| compound | space group | case | method | remark | result |
|---|---|---|---|---|---|
| Ta-Pt compound TaPt2 | Immm | - | r²SCAN+SOC | - | D(E) averaged from about 0.2 eV below to about 0.2 eV above EF 0.512 states/eV per atom; mean Fermi velocity ⟨vF⟩ 5.975 10⁵ m/s |
| sodium rhodium bromide NaRhBr6 | R-3 | - | HSE | - | D(E) averaged from about 0.2 eV below to about 0.2 eV above EF 0.683 states/eV per atom; elastic stiffness constant C11 24.12 GPa; elastic stiffness constant C12 12.17 GPa; elastic stiffness constant C13 10.93 GPa; elastic stiffness constant C33 46.11 GPa; elastic stiffness constant C44 -0.12 GPa |
| infinite-layer CuSrO2 | P4/mmm | under +2.25% shear between [110] and [001] | r²SCAN | - | D(E) averaged from about 0.2 eV below to about 0.2 eV above EF 0.173 states/eV per atom; mean Fermi velocity ⟨vF⟩ 6.939 10⁵ m/s; E(ε) − E(0) 1.143 meV per atom; shear stress σs 1.238 GPa |
| SnSTe | R-3m | on the lattice of TiSTe | HSE06+D3(BJ) | - | D(E) averaged from about 0.2 eV below to about 0.2 eV above EF 0.347 states/eV per atom |
| V2CuSi | P4/mmm | - | GGA-PBEsol | - | D(E) averaged from about 0.2 eV below to about 0.2 eV above EF 0.563 states/eV per atom; polycrystalline shear modulus in the Voigt-Reuss-Hill approximation 50.96 GPa; Young's modulus (Voigt–Reuss–Hill average) 140.9 GPa; elastic stiffness constant C11 219.7 GPa; elastic stiffness constant C12 218.6 GPa; elastic stiffness constant C13 148.6 GPa |
| FeCr2S4 (iron thiochromite) | C2/m | under 12 GPa pressure | LDA | - | D(E) averaged from about 0.2 eV below to about 0.2 eV above EF 0.534 states/eV per atom |
| Ta2CrFe | Fm-3m | - | TM | - | D(E) averaged from about 0.2 eV below to about 0.2 eV above EF 0.357 states/eV per atom; mean Fermi velocity ⟨vF⟩ 3.734 10⁵ m/s |
| Mn-Ga-Al compound MnGa2Al6 | P-62m | - | r²SCAN | doubtful | D(E) averaged from about 0.2 eV below to about 0.2 eV above EF 0.298 states/eV per atom |
| Hf-Ir-Rh-Ni compound HfIrRhNi | Pmmm | - | HSEsol | - | D(E) averaged from about 0.2 eV below to about 0.2 eV above EF 0.584 states/eV per atom; mean Fermi velocity ⟨vF⟩ 4.616 10⁵ m/s |
| Y-V-Au compound Y2VAu3 | R-3m | - | HSE12s | - | D(E) averaged from about 0.2 eV below to about 0.2 eV above EF 0.478 states/eV per atom; spin polarisation near the Fermi level -28.75 %; largest local spin magnetic moment μ_spin 3.020 Bohr magnetons |
| yttrium silver silicide Y2AgSi | Fm-3m | in the unit cell of La2AgSi | MS-PBEl | - | D(E) averaged from about 0.2 eV below to about 0.2 eV above EF 0.848 states/eV per atom; mean Fermi velocity ⟨vF⟩ 3.296 10⁵ m/s |
| Zr2Au | I4/mcm | - | mTASK | - | D(E) averaged from about 0.2 eV below to about 0.2 eV above EF 1.066 states/eV per atom |
| ScGe (scandium monogermanide) | Cmcm | under +1.5% shear between [001] and [100] | r²SCAN | - | D(E) averaged from about 0.2 eV below to about 0.2 eV above EF 0.470 states/eV per atom; mean Fermi velocity ⟨vF⟩ 4.760 10⁵ m/s; E(ε) − E(0) 1.387 meV per atom; shear stress σs 1.560 GPa |
| Fe-Al compound Fe7Al2 | P-3m1 | - | r²SCAN-L | - | D(E) averaged from about 0.2 eV below to about 0.2 eV above EF 0.629 states/eV per atom; spin polarisation near the Fermi level -23.70 %; largest local spin magnetic moment μ_spin 2.425 Bohr magnetons |
| V-Mo-Al compound V4MoAl | P4/mmm | under 2 GPa pressure | HISS | - | D(E) averaged from about 0.2 eV below to about 0.2 eV above EF 0.532 states/eV per atom |
| Pt-Ag-Au compound Pt2AgAu | P2/m | - | GGA-PBEsol | - | D(E) averaged from about 0.2 eV below to about 0.2 eV above EF 0.494 states/eV per atom; mean Fermi velocity ⟨vF⟩ 6.224 10⁵ m/s |
| In4GaP4Bi | Imm2 | - | optB86b-vdW | - | D(E) averaged from about 0.2 eV below to about 0.2 eV above EF 0.086 states/eV per atom |
| Ni-Al-Ga compound NiAl4Ga | P4/mmm | - | TM | - | D(E) averaged from about 0.2 eV below to about 0.2 eV above EF 0.246 states/eV per atom |
| W-Ru-Al compound WRu3Al2 | P4/mmm | ε_biax = +2% in the (100) plane, all other strains zero | r²SCAN+SOC | - | D(E) averaged from about 0.2 eV below to about 0.2 eV above EF 0.487 states/eV per atom; direction-averaged in-plane stress σip (positive for tension) 10.16 GPa |
| Sc-V-Zn compound Sc2VZn | P4/mmm | - | MS1 | not the ground state; doubtful | D(E) averaged from about 0.2 eV below to about 0.2 eV above EF 0.961 states/eV per atom; mean Fermi velocity ⟨vF⟩ 2.621 10⁵ m/s |
| Pd3Ag | I4/mmm | - | HISS | - | D(E) averaged from about 0.2 eV below to about 0.2 eV above EF 0.597 states/eV per atom; mean Fermi velocity ⟨vF⟩ 5.072 10⁵ m/s |
| chromium nitride Cr3N2 | R-3m | - | LDA | - | D(E) averaged from about 0.2 eV below to about 0.2 eV above EF 0.778 states/eV per atom |
| Ti-W-Pd compound Ti4WPd3 | P4/mmm | - | GGA-PBEsol | - | D(E) averaged from about 0.2 eV below to about 0.2 eV above EF 1.197 states/eV per atom; polycrystalline shear modulus in the Voigt-Reuss-Hill approximation 42.35 GPa; Young's modulus (Voigt–Reuss–Hill average) 117.8 GPa; elastic stiffness constant C11 215.7 GPa; elastic stiffness constant C12 177.3 GPa; elastic stiffness constant C13 150.4 GPa |
| Mo-Co compound MoCo3 | I4/mmm | - | r²SCAN | - | D(E) averaged from about 0.2 eV below to about 0.2 eV above EF 0.723 states/eV per atom; mean Fermi velocity ⟨vF⟩ 3.203 10⁵ m/s; spin polarisation near the Fermi level -30.09 %; largest local spin magnetic moment μ_spin 1.506 Bohr magnetons |
| SrRhNi | Imma | on the lattice of CaRhNi | r²SCAN | - | D(E) averaged from about 0.2 eV below to about 0.2 eV above EF 0.648 states/eV per atom; orientationally averaged unscreened plasma frequency 4.099 eV; direction-averaged resistivity scaling figure of merit (ρ0λ) 12.96 10⁻¹⁶ Ω m² |
| Lu-Cu-Al compound Lu2CuAl3 | P3m1 | - | GGA-PBEsol | - | D(E) averaged from about 0.2 eV below to about 0.2 eV above EF 0.494 states/eV per atom; polycrystalline shear modulus in the Voigt-Reuss-Hill approximation 52.61 GPa; Young's modulus (Voigt–Reuss–Hill average) 129.7 GPa; elastic stiffness constant C11 167.9 GPa; elastic stiffness constant C12 60.63 GPa; elastic stiffness constant C13 56.09 GPa |
| Pt3CuAl2 | P3m1 | +3.6% biaxial strain in the (0001) plane | LDA (VWN) | - | D(E) averaged from about 0.2 eV below to about 0.2 eV above EF 0.512 states/eV per atom |
| RhSn2 | Fm-3m | +1% biaxial strain in the (001) plane | r²SCAN+rVV10 | - | D(E) averaged from about 0.2 eV below to about 0.2 eV above EF 0.362 states/eV per atom; mean Fermi velocity ⟨vF⟩ 8.844 10⁵ m/s; E(ε) − E(0) 1.931 meV per atom; direction-averaged in-plane stress σip (positive for tension) 1.547 GPa |
| Rh-Pd-Zn-Al compound RhPdZnAl | P4mm | +3% uniaxial deformation along [110] | MS2 | - | D(E) averaged from about 0.2 eV below to about 0.2 eV above EF 0.276 states/eV per atom; mean Fermi velocity ⟨vF⟩ 6.309 10⁵ m/s |
| Cr-Bi compound Cr3Bi2 | R-3m | - | r²SCAN | - | D(E) averaged from about 0.2 eV below to about 0.2 eV above EF 0.654 states/eV per atom |
| Ta5Ru | Cmmm | - | HISS | - | D(E) averaged from about 0.2 eV below to about 0.2 eV above EF 0.712 states/eV per atom |
| Ru-Cu-Al compound Ru2CuAl | Pmmm | - | r²SCAN | - | D(E) averaged from about 0.2 eV below to about 0.2 eV above EF 1.311 states/eV per atom; mean Fermi velocity ⟨vF⟩ 3.376 10⁵ m/s; orientationally averaged unscreened plasma frequency 6.715 eV; direction-averaged resistivity scaling figure of merit (ρ0λ) 5.101 10⁻¹⁶ Ω m² |